Computed values

We ran r²SCAN+rVV10 on MoCl5 at the CH3-terminated Si(111) surface, one CH3 per topmost Si (coverage 0.87 per nm², intact) (remark: the gap nearly closes, so it's sensitive to the cell and method) and found that its substrate deformation energy E_def,sub is 0.03 eV, its E(adsorbate in adsorbed geometry) − E(relaxed free adsorbate) is 0.08 eV, its adsorbate-surface interaction energy relative to the deformed fragments is -0.98 eV, its nonlocal correlation contribution to the adsorption energy (dispersion) is -0.31 eV, its ΔZPE of adsorption is 0.01 eV and its top harmonic vibrational wavenumber of the adsorbate is 450 cm^-1. When a Zn atom (bonded to 5 O; 3.69 Å from the defect) at interstitial H (charge -1; as H on metal; nearest metals Ga at 1.8 Å, Zn at 1.9 Å, In at 2.0 Å, Ga at 3.3 Å and Zn at 3.7 Å) in amorphous In-Ga-Zn oxide (In:Ga:Zn = 2:2:1) is calculated with r2SCAN (remark: not checked against measurements; a learned potential made the glass; usually not the lowest form at this charge; without the cell's charged background, about 0.2 eV higher per unit of positive charge; with the core hole its sign may differ), the initial-state Zn 1s binding energy relative to the average for zinc in the defect-free film is -0.40 eV and the defect-induced initial-state shift in the Zn 1s binding energy of the same atom is -0.09 eV. When an extra Li atom in amorphous La2O3 (charge +1, Fermi level at mid-gap, mean over cells' lowest sites) is calculated with HSE06 on r²SCAN geometries (remark: not checked against measurements; a learned potential made the glass; the glass settled further in some cells), the solution energy relative to a free lithium atom is -3.57 eV. We ran PW6B95-D3(BJ)//ωB97X-D3(BJ) on the encounter complex of MoOF4 and SiF2 preceding the gas-phase insertion that yields MoO(SiF3)F3 (singlet) (remark: not checked against measurements) and found that its H_rel (298 K, separated reactants as zero) is -34.0 kJ/mol.